DFT results

We ran DFT (r2SCAN) on an O atom (bonded to 4 In; 3.08 Å from the defect) at an O vacancy (charge +2; the missing O was bonded to 4 In and 1 Zn; nearest metals Zn at 2.2 Å, In at 2.5 Å, In at 2.6 Å, In at 2.7 Å and In at 2.8 Å) in non-crystalline In-Zn oxide of metal composition In:Zn = 5:1 (remark: such values missed their lab check; a learned potential made the glass) and found that its ¹⁷O QCC (C_Q) is -1.42 MHz and its EFG tensor asymmetry is 0.80.

When the gas-phase reaction Ru(Me-amd)2(CO)2 → RuH(Me-amd)(CO)2 + CH3NC(CH3)NCH2 (Me-amd: N,N'-dimethylacetamidinate) is calculated with optB88-vdW//PBE0-D3(BJ) (remark: the same calculation in ωB97M-V missed its lab check on main-group barriers; the saddle lies below the separated products; a bond opens before this saddle, over an unknown barrier), the ΔH‡(298 K), single step is 111.7 kJ mol⁻¹.

When the gas-phase reaction GaH2Ph → GaH + C6H6 is calculated with ωB97M-V//PBE0-D3(BJ) (remark: not checked against measurements), the one-step activation enthalpy at 298 K is 272.2 kJ mol⁻¹, the activation Gibbs energy ΔG‡ at 298 K and 1 bar for a single step is 267 kJ mol⁻¹, the activation Gibbs energy ΔG‡ at 500 K and 1 bar for a single step is 266 kJ mol⁻¹ and the activation Gibbs energy ΔG‡ at 700 K and 1 bar for a single step is 264 kJ mol⁻¹.

When interstitial H in monoclinic HfO2 in P21/c (net spin 1 μB at charge 0 and 0 μB at charge -1) is calculated with HSE06 + one-dimensional multiphonon theory (remark: one charge is never the lowest (negative U); depends on where the coupling is taken; such values missed their lab check badly, and real capture can be far faster), the direct multiphonon electron capture cross-section at 300 K, charge state 0 is 3.5e-17 cm², the direct multiphonon electron capture cross-section at 150 K, charge state 0 is 1.3e-17 cm², the direct multiphonon electron capture cross-section at 450 K, charge state 0 is 8.1e-17 cm², the electron capture coefficient Cn at 300 K by direct multiphonon capture, initial charge state 0 is 3.3e-10 cm³/s and the local Arrhenius activation energy of the electron-capture cross-section σn at about 300 K, trap charge 0 before capture is 0.05 eV.

When a free-standing (100) film of 8 cation layers cut from tetragonal (P42/nmc) Hf0.5Zr0.5O2 (indexed on a 3.6 × 3.6 × 5.2 Å cell, Hf and Zr in alternate planes, with 4 H2O taken up on each face per 37 Å² cell) is calculated with r2SCAN+rVV10 (remark: not checked against measurements), the percent change in the distance between cation planes 1 and 2 with respect to the bulk (counting inward from each surface and averaging the two) is -10.6 %, the percent change in the distance between cation planes 2 and 3 with respect to the bulk (counting inward from each surface and averaging the two) is 7.5 %, the percent change in the distance between cation planes 3 and 4 with respect to the bulk (counting inward from each surface and averaging the two) is -5.2 % and the percent change in the distance between cation planes 4 and 5 with respect to the bulk (counting inward from each surface and averaging the two) is 5.1 %.

When the polar Pca2₁ phase of ZrO2 with 3.12 cat.% Te (stress-free, one quasi-random Zr31TeO64 cell) is calculated with DFT-PBEsol (remark: not checked against measurements), the BH is 205 GPa and the isotropic aggregate shear modulus, (GV + GR)/2 is 102 GPa.

When BaAuSn3 in No. 107 (r2SCAN structure) is calculated with PBEsol + Boltzmann transport with a constant mean free path (remark: the same calculation in r2SCAN missed its lab check; so anisotropic that a polycrystal's value can lie far from the mean), the 295 K Hall concentration (unsigned, from the mean Hall coefficient) is 0.641 ×10²² cm⁻³ and the carrier Hall mobility normalised to a mean free path of 1 nm at 295 K is 4.09 cm2/V·s.

We ran PBE0-D3(BJ)//ωB97X-D3(BJ) on the NbBr4 + Br⁻ channel of DEA to gaseous NbBr5 (remark: not checked against measurements) and found that its Eth (thermochemical, 0 K) is -1.07 eV.

We ran hybrid DFT (HSE06) on an O vacancy (charge +1; the missing O was bonded to 2 In and 2 Zn; nearest metals In at 1.7 Å, Zn at 2.2 Å, Zn at 2.5 Å, In at 2.6 Å and Zn at 2.9 Å) in non-crystalline In-Zn oxide of metal composition In:Zn = 1:2 (remark: not checked against measurements; a learned potential made the glass; it may ionize in a larger cell) and found that its energy relative to the average of the states with one more and one fewer electron (positive means this form is never stable) is 0.66 eV.

We ran HSE06 on r2SCAN geometries on a Zn atom (bonded to 4 O and 1 H; to 4 O without the defect; 1.72 Å from the defect) at an O vacancy holding two H (charge +2; as one H on metal and a hydroxyl; the missing O was bonded to 3 Zn; nearest metals Zn at 1.8 Å, Zn at 2.2 Å, Zn at 2.5 Å, Zn at 3.2 Å and In at 3.7 Å) in a-InGaZnO4 cooled at a rate of 270 × 10¹² K/s (remark: such values missed their lab check; a learned potential made the glass) and found that its electric quadrupole interaction constant C_Q(⁶⁷Zn) is 13.0 MHz.

When O interstitial in 4:1:1 (In:Ga:Zn) amorphous In-Ga-Zn oxide (at a site where it rests at charge 0 as a peroxide ion, with O bonded to In at 2.12 Å, Ga at 2.18 Å, and O bonded to Zn at 1.97 Å, In at 2.12 Å) is calculated with HSE06 (relaxed in HSE06) (remark: a learned potential made the glass; not checked against measurements, and a related check on crystals missed; one site in one model; includes a lasting rearrangement of the glass; a lower form of another sort isn't counted; the glass itself moved as HSE06 relaxed it), the effective Hubbard correlation energy U of the defect is -0.62 eV.

When LuRh3C in No. 221 (r2SCAN structure) is calculated with LAK + Boltzmann transport with a constant relaxation time (remark: the same calculation in r2SCAN missed its lab check on Hall coefficients for a constant mean free path; the mean Hall coefficient's sign depends on the scattering that is assumed), the ordinary RH at 295 K (low-field limit, negative if electron-like) is 67.7 ×10⁻¹⁰ m³/C.

When the gas-phase reaction Hf(CH3)2Cp2 + SiH(OSiH3)3 → HfH(CH3)2Cp + Si(OSiH3)3(cyclo[CHCHCHCHCH]) (second reactant: a molecular model of a hydride; surface modeled: silica) is calculated with PW6B95-D3(BJ)//ωB97X-D3(BJ) (remark: not checked against measurements; the saddle lies below the separated products; another of the model's groups binds in the highest saddle, which may lie too low), the ΔH‡(298 K) relative to separated reactants on the singlet surface is 148.2 kJ mol⁻¹.

We ran transition-state theory on HSE06-D3(BJ)//r2SCAN+rVV10 on the reaction MoCl5 → MoCl4* + Cl* at a full inhibitor layer of (dimethylamino)trimethylsilane (bound by SiMe3(NMe2) + H* → SiC3H9* + C2H7N; 3.4 per nm²) on amorphous TiO2 surface bearing 4.1 OH groups per nm² (1.46 nm² cell, gas at 10 Pa) (remark: not checked against measurements; from a constrained structure, not a true saddle; one patch of a glass that a learned potential made; the product can fall back, so it assumes a further step that takes 1 s; the top may be a constrained point on the way into the layer; with estimated vibrations) and found that its log10 of the site-normalised net rate (s⁻¹) at 250 °C, parallel reactions not considered is -7.7, its log10 of the site-normalised net rate (s⁻¹) at 400 °C, parallel reactions not considered is -9.2 and its log10 of the site-normalised net rate (s⁻¹) at 550 °C, parallel reactions not considered is -10.0.

We ran transition-state theory on r2SCAN-D4//PBE0-D3(BJ) with Lindemann falloff on the gas-phase reaction SiF(CH3)3 → Si(CH2)(CH3)2 + HF (remark: the same calculation in ωB97M-V missed its lab check on main-group rates; the saddle lies below the separated products) and found that its log10(k/s⁻¹) at 300 °C and 100 Pa N2 is -16.7.

We ran HSE06 on r2SCAN+rVV10 geometries on wurtzite GaN doped with 4.17% B on the cation sites ((0001) film at 0% biaxial strain, one quasi-random Ga46B2N48 cell, lowest unconstrained path found for polarization reversal in 48 formula units) (remark: not checked against measurements) and found that its transition-state energy for polarization switching, relative to the initial polar state is 107.1 meV per formula unit.

We ran rev-vdW-DF2//r2SCAN+rVV10 on benzotriazole adsorbed on hydroxylated monoclinic ZrO2(-111), with 4.5 bridging OH per nm² (coverage 0.75 per nm², reacted: split into C6H4N3 (on Zr) and H (on O), 1 N-H bond opened) (remark: not checked against measurements; other products may be lower) and found that its reactive adsorption energy from the gas (negative if exothermic) is -1.90 eV.

We ran r2SCAN ΔSCF on r2SCAN+rVV10 geometries on an N atom (bonded to 3 C; one of 2 alike) of intact adsorbed 1,3-dimethylimidazol-2-ylidene on Ru(0001), with a full layer of H in fcc hollows (coverage 0.99 per nm²) (remark: not checked against measurements; at best metastable, as a reacted form is lower) and found that its initial-state part of the N 1s shift (relative to N bonded to 3 C in gaseous IMe, after adding the adsorbate-free surface's work function) is 2.13 eV.

When Ta adatom on a free-standing 1T-HfSe2 monolayer containing a single top-layer Se vacancy is calculated with rev-vdW-DF2 on r2SCAN+rVV10 geometries (remark: the same calculation in r2SCAN+rVV10 missed its lab check; may not be converged), the transition-state energy for penetration relative to the free atom is -3.95 eV and the energy difference between the penetration transition state and an adatom on the pristine sheet, positive if the transition state is higher is 1.25 eV.

When an O atom (bonded to 3 In and 1 Ga; 2.96 Å from the defect) at interstitial H (charge +1; as a hydroxyl; nearest metals In at 2.7 Å, In at 2.7 Å, In at 2.9 Å, Ga at 2.9 Å and In at 3.0 Å) in amorphous In-Ga oxide (In:Ga = 1:1) is calculated with DFT (r2SCAN) (remark: not checked against measurements; a learned potential made the glass; without the cell's charged background, about 0.2 eV higher per unit of positive charge; with the core hole its sign may differ), the initial-state O 1s core-level binding energy shift relative to the O average in the defect-free film is -0.07 eV and the O 1s binding energy shift in the initial-state approximation, relative to the same atom without the defect is -0.18 eV.

We ran hybrid DFT (HSE06) on an O vacancy near the interface of Hf0.5Zr0.5O2/SiO2 on Si(001) (0.4 Å into the amorphous SiO2 from interface 3, the second interface of SiO2 with Hf0.5Zr0.5O2, at a site bonded to 1 Hf + 1 Si + 1 Zr) (remark: one site in one model) and found that its total spin moment in charge state +1 is 1 μ_B, its shortest distance between neighboring atoms across the vacancy, Hf-Zr, charge state +1 is 3.40 Å and its maximum Hirshfeld spin moment on a single atom (Zr), charge state +1 is 0.42 μ_B.

We ran PBE0-D3(BJ)//ωB97X-D3(BJ) on the pre-reaction complex of the gas-phase protolysis BBr3 + N2H4 → BBr2NHNH2 + HBr (singlet) (remark: not checked against measurements) and found that its ΔH_298 with respect to the isolated reactants is -145.0 kJ mol⁻¹.

When the reaction SiMe3Cl → C3H8ClSi* + H* (by C-H scission; SiMe3Cl = chlorotrimethylsilane) on W(110) (clean surface) (1.13 nm² cell) is calculated with RPBE//r2SCAN+rVV10 (remark: not checked against measurements), the reaction energy before product desorption, relative to the separated reactants is -0.07 eV.

When Ta2N in No. 164 (r2SCAN structure) is calculated with hybrid DFT (HSE06), the ρλ along the a axis at constant λ is 12.1 ×10⁻¹⁶ Ω m², the c-axis ρ₀λ figure of merit in the constant-mean-free-path approximation is 7.43 ×10⁻¹⁶ Ω m² and the ratio λ/⟨σ⟩ of mean free path to direction-averaged conductivity (constant λ) is 9.99 ×10⁻¹⁶ Ω m².

We ran hybrid DFT (HSE06) on the complex formed by a Ge substitutional and Co at an interstitial site (Ge_Si–Co_i) in Si (charge +1, spin 1, about C2v symmetry, nucleus: Ge with 4 Si at 2.39 to 2.43 Å and 1 Co at 2.77 Å, part of the defect, 2.77 Å from the atom with the most spin) (remark: the isotropic part lacks core polarization) and found that its isotropic hyperfine coupling A_iso of the ⁷³Ge nucleus is -4.04 MHz and its ⁷³Ge anisotropic hf coupling A_aniso (A∥ = A_iso + 2A_aniso) is 0.20 MHz.

We ran optB88-vdW//rev-vdW-DF2 on SiCl2* decomposition to SiCl* + Cl* on the Si termination of C49-TiSi2(021) in the a < c < b cell setting (remark: not checked against measurements) and found that its energy of reaction with all species adsorbed separately is -0.60 eV.

When Br2 on an otherwise clean Rh(111) surface (coverage 1.01 per nm², reacted: split into 2 × Br (on Rh), 1 Br-Br bond opened) is calculated with vdW-DF2, the minimum Br-Rh distance between adsorbate Br and surface Rh is 2.67 Å.

When the removal of one surface atom as H2O(g) on rearranged amorphous SiO2 surface with free OH at an adsorbed HF coverage of 0.7 nm⁻² (1.45 nm² cell) is calculated with rev-vdW-DF2//r2SCAN+rVV10 (remark: not checked against measurements; a rebuilt layer, which a real surface needn't reach; an upper bound; one patch of a glass that a learned potential made), the energy required for removal at the least strongly held site found, any ligands being taken from the surface is 1.84 eV.

When cyclo[CH(SiCl)CHCHCHCH]_ads → Cp_ads + SiCl_ads on the Si-terminated (011) facet of RhSi (MnP prototype, cell axes b < a < c) is calculated with rev-vdW-DF2 (remark: this method missed its lab check), the reaction barrier measured from the adsorbed reactant is 0.69 eV.

When O interstitial in 1:2:1 (In:Ga:Zn) amorphous In-Ga-Zn oxide (at a site where it rests at charge 0 as a peroxide ion, with O bonded to Ga at 1.89 Å, Zn at 2.09 Å, and O bonded to Zn at 2.03 Å, In at 2.16 Å) is calculated with hybrid DFT (HSE06) (remark: a learned potential made the glass; not checked against measurements, and a related check on crystals missed; one site in one model), the ε(0/-2) − Ev is 1.76 eV.

When the Σ27 (552)[1-10] symmetric tilt grain boundary in CsCl-type RuAl is calculated with DFT (r2SCAN), the shortest aluminum-aluminum distance is 2.52 Å, the shortest aluminum-ruthenium distance is 2.32 Å and the shortest ruthenium-ruthenium distance is 2.44 Å.

We ran DFT-PBEsol on rs-MgO (16-f.u. supercell, 4 Mg replaced with Be) (one quasi-random cell, (001) film clamped to the lattice of VN, space group P1) (remark: not checked against measurements) and found that its strain energy referenced to the fully relaxed, stress-free cell is 17.6 meV per formula unit, its average in-plane stress σ_avg (> 0 for tension) is -6.7 GPa and its in-plane biaxial strain (tensile positive) is -2.41 %.